DFT results

TaMoN (#129)
functional: HSE06
DOS within ~0.4 eV of E_F: 0.216 states/eV per atom

IrPdSi2 (#26), (010)-oriented surface, thickness t = 6.1 Å
functional: r2SCAN
surface energy γ: 1.99 J/m2

Sc5N4 (#166)
functional: LAK
remark: doubtful: it includes the strain energy of another functional's geometry
E_f: -1.86 eV per atom

Ni6CuGe (#187), neutral interstitial He, cell size N_atoms = 24
functional: PBEsol
DOS within ~0.4 eV of E_F: 1.190 states/eV per atom
spin polarization near the Fermi level: -21.63 %
total spin magnetic moment of the cell: 3.781 μB
maximum local spin moment: 0.251 μB

KPbP (P63mc), neutral P-on-Pb antisite, 24-atom cell, from the pure elements
functional: HSE06
remark: doubtful: it includes the strain energy of another functional's geometry
E_form: 0.99 eV

AuCu5Ga2 (#139)
functional: HISS
DOS within ~0.4 eV of E_F: 0.227 states/eV per atom

Ca2MgNi2 (Immm), (100) surface, 12.4 Å film
functional: WC
vacuum work function: 2.47 eV

Zr2Ti2PdAu (#119)
functional: r2SCAN+SOC
E_f: -0.42 eV per atom

ZrSn3Te4S4 (P2/m)
functional: rev-vdW-DF2
mean nearest-neighbour (NN) distance of sulfur for a coordination number of 3: 2.636 angstrom
mean nearest-neighbour (NN) distance of tellurium for a coordination number of 3: 2.939 angstrom

ZrIrIn5 (#123), neutral Zr antisite on the In site (12-fold site), cell size N_atoms = 28
functional: HSE06
DOS within ~0.4 eV of E_F: 0.359 states/eV per atom

MgIn2 (#189), (10-10)-oriented surface, thickness t = 19.4 Å
functional: PBEsol
surface energy γ: 0.60 J/m2

NaBi3O4Br2 (#38), (110)-oriented surface, thickness t = 7.8 Å
functional: r2SCAN+D4
VBM depth below vacuum: 5.64 eV

ordered In0.2Al0.8As0.8Sb0.2 (#160), (11-20)-oriented surface, thickness t = 6.2 Å
functional: SG4
remark: doubtful: it includes the strain energy of another functional's geometry
surface energy γ: 0.68 J/m2

ordered CdS0.125Se0.25Te0.625 (#25), neutral Se antisite on the Te site (site 1 of 3), 32-site supercell, all Δμ = 0 relative to the elemental phases
functional: revTPSS
remark: doubtful: it includes the strain energy of another functional's geometry
E_form: -0.40 eV

ordered Ti2CS0.5Se0.5 (#187), As substituting for S, on 1 of 4 sublattice sites
functional: LDA
remark: doubtful: it includes the strain energy of another functional's geometry
ΔE_sub: 2.00 eV

Ba2LaAu (P4mm), (110) surface, 11.1 Å film
functional: WC
vacuum work function: 1.15 eV

MoSi2-type Ti2Pd (#139), Be substituting for Pd, on 1 of 9 sublattice sites
functional: r2SCAN+SOC
remark: doubtful: it includes the strain energy of another functional's geometry
ΔE_sub: 1.52 eV

Ti2NAs (R3m), (11-20) surface, 9.4 Å film
functional: LDA
remark: doubtful: it includes the strain energy of another functional's geometry
surface energy γ: 2.28 J/m2

CuBiHfS4 (#74), Ta substituting for Hf, on 1 of 4 sublattice sites
functional: r2SCAN
length of lattice vector a: 7.384 angstrom
length of lattice vector b: 7.616 angstrom
unit-cell parameter c: 10.86 angstrom
doped-site bond distance d_avg, averaged over the 6 nearest neighbours: 2.506 angstrom
relative change in mean atomic volume: -1.526 %

Ti2PtSi2 (#127), neutral interstitial B, cell size N_atoms = 30
functional: r2SCAN
maximum atomic displacement in the host lattice: 0.197 angstrom

Ti3ZnAl2 (#123), (101)-oriented surface, thickness t = 10.8 Å
functional: vdW-DF-cx
DOS within ~0.2 eV of E_F: 1.059 states/eV per atom

LaIrAl6 (#123), Ba substituting for La, on 1 of 4 sublattice sites
functional: HSE06
DOS within ~0.4 eV of E_F: 0.271 states/eV per atom

La6GeAs3S2 (#2), neutral Ge self-interstitial, cell size N_atoms = 36
functional: HSE06
DOS within ~0.4 eV of E_F: 0.250 states/eV per atom

Ca2Pd4AlGe3 (P-4m2), neutral Pd vacancy (site 3 of 3), 30-atom cell
functional: r2SCAN+SOC
DOS within ~0.4 eV of E_F: 0.483 states/eV per atom

diamond-cubic Ge (Fd-3m)
functional: PBEsol
DOS within ~0.4 eV of E_F: 0.037 states/eV per atom

KCN6O2 (#2), B substituting for C, on 1 of 4 sublattice sites
functional: r2SCAN
ΔE_sub: 0.09 eV

SrMn2Ge2 (#69)
functional: HSE03
magnetic moment: 1.63 μB/atom

Sr2RuGa6 (#147), Ge substituting for Ga, on 1 of 18 sublattice sites
functional: r2SCAN
length of lattice vector a: 6.026 angstrom
unit-cell parameter c: 5.828 angstrom
doped-site bond distance d_avg, averaged over the 3 nearest neighbours: 2.626 angstrom
relative change in mean atomic volume: 0.167 %

Rh2ZnGe (P4/mmm), (110) surface, 6.4 Å film
functional: LDA
DOS within ~0.2 eV of E_F: 0.504 states/eV per atom

Pt7Cu (Fm-3m), Sc substituting for Pt (next to 12 Pt), 1 in 28
functional: r2SCAN+rVV10
ΔE_sub: -3.81 eV

MgPd2 (#62), (100)-oriented surface, thickness t = 10.9 Å
functional: r2SCAN+SOC
DOS within ~0.2 eV of E_F: 0.375 states/eV per atom

Cs2LaRuO6 (#139)
functional: N12
DOS within ~0.4 eV of E_F: 0.582 states/eV per atom